formula & space group & system & method & calculated electronic band gap [eV] \\
\hline
NbTaS2Se2 & C2/m & - & TM & 0.00 \\
ZrSnS2Se2 & C2/m & - & r²SCAN+rVV10 & 0.00 \\
Nb3Si2 & P4/mbm & - & HSE06 & 0.00 \\
Sn2S3Se & P-1 & -2.4% biaxial strain in the (001) plane & PBEsol0 & 1.94 \\